DFT results

Q: What does HSE06 + one-dimensional multiphonon theory give for a P atom occupying an O lattice site in monoclinic HfO₂ (on O bonded to 3 Hf at 2.08 Å on average, magnetization 0 μB per cell at charge +5 and 1 μB per cell at charge +4, not the lowest-energy form at charge +4) (remark: it has rearranged away from the named sites; one charge is never the lowest (negative U); other routes probably dominate; such values missed their lab check badly, and real capture can be far faster)?
A: The electron-capture cross section of the +5 charge state at 300 K, direct multiphonon process is 1.6e-18 cm², the electron-capture cross section of the +5 charge state at 150 K, direct multiphonon process is 1.5e-18 cm², the electron-capture cross section of the +5 charge state at 450 K, direct multiphonon process is 3.5e-18 cm², the direct multiphonon electron capture coefficient at 300 K for the defect in charge state +5 is 1.5e-11 cm³/s and the activation energy of the electron capture cross-section near 300 K, charge state +5 is 0.03 eV.

Task: estimate the rev-vdW-DF2 result for a stack of α-In2Se3 (fourfold side up), α-In2Se3 (fourfold side down) and α-In2Se3 (fourfold side down) (bottom to top) in AcBbA BcCaB CaAbC stacking (sites lettered from the bottom, anions in capitals) (remark: not checked against measurements; rough, as the gap is nearly or fully closed).
Answer: atom-averaged electrostatic potential of layer 2 minus that of layer 1 (counting from the bottom) 149.7 mV and atom-averaged electrostatic potential of layer 3 minus that of layer 2 (counting from the bottom) -796.4 mV

Q: What does LC-ωPBE + transition-state theory with a kT/h prefactor give for a Si dangling bond (backed by three Si, a model of the Pb1 centre) near the interface of Si₄O₅N₂ on (001)-oriented Si (1.0 Å into the Si from interface 2, total charge 0, reaction: Si• + H2O → Si-OH + H) (remark: one path at one site in one model; the bonds that change differ from those named; the released atom ends up bonded, not free; not checked against measurements)?
A: The log10 k_−1 (k_−1 in s⁻¹, reverse step, ZPE-corrected) at 125 °C is 7.6 and the log10 k_−1 (k_−1 in s⁻¹, reverse step, ZPE-corrected) at 400 °C is 10.0.

Task: estimate the r2SCAN + T-matrix and Boltzmann transport result for a C interstitial in 2H-AlN (q = -2, defect density 1×10²⁰ cm⁻³, RTA at 300 K, without phonon-carrier scattering) (remark: this method missed its lab check on dopants that give free carriers; the defect's scattering is probably a little low).
Answer: cut-off frequency below which phonon modes account for 50% of the lattice heat conduction 3.1 THz and mean free path below which phonons carry 50% of the heat 530 nm

Q: What does DD-RSH-CAM give for an Ir atom occupying a W lattice site in 2H-WSe₂ [P6₃/mmc, No. 194] (remark: this charge state isn't settled)?
A: The closest iridium–selenium distance, charge state -2 is 2.41 Å and the displacement of Ir from the lattice site in charge state -2 is 0.70 Å.

Task: estimate the DFT (r2SCAN) result for an O atom (bonded to 2 Ga and 1 Zn; 2.66 Å from the defect) at interstitial H (charge -1; as H on metal; nearest metals Ga at 1.5 Å, Zn at 1.7 Å, Ga at 2.9 Å, Ga at 3.3 Å and Ga at 3.4 Å) in amorphous 1:4:1 indium-gallium-zinc oxide (remark: such values missed their lab check; a learned potential made the glass; usually not the lowest form at this charge).
Answer: ¹⁷O C_Q 4.61 MHz and electric field gradient asymmetry parameter 0.59

Q: What does DFT (r2SCAN) give for an O atom (bonded to 1 In, 1 Ga and 1 Zn; 3.28 Å from the defect) at an O vacancy (charge +2; the missing O was bonded to 2 In and 1 Ga; nearest metals In at 2.6 Å, In at 2.6 Å, Zn at 2.8 Å, In at 2.9 Å and Ga at 3.1 Å) in a-InGaZnO₄ cooled at a rate of 270 × 10¹² K/s (remark: such values missed their lab check; a learned potential made the glass)?
A: The ¹⁷O C_Q is 4.77 MHz and the electric field gradient asymmetry parameter is 0.12.

Q: What does optB88-vdW//rev-vdW-DF2 give for an adlayer of NO on Rh(111) (1.01 nm² cell)?
A: The average adsorption energy per adsorbate at a coverage of 12.9 nm⁻² (negative if bound) is -2.17 eV and the average adsorption energy per adsorbate at a coverage of 15.9 nm⁻² (negative if bound) is -1.80 eV.